crystal	space group	case	method	remark	transverse orbital magnetoresistance Δρ/ρ (averaged over three axes, with field times mean free path at 100 T nm) [%]	transverse orbital magnetoresistance Δρ/ρ (averaged over three axes, with field times mean free path at 1000 T nm) [%]	longitudinal orbital magnetoresistance Δρ/ρ (averaged over three axes, with field times mean free path at 100 T nm) [%]	longitudinal orbital magnetoresistance Δρ/ρ (averaged over three axes, with field times mean free path at 1000 T nm) [%]
V3Zn2N	P4132, no. 213	r2SCAN-relaxed structure	LAK + Boltzmann transport with a constant mean free path	not checked against measurements	4.5	120	2.7	43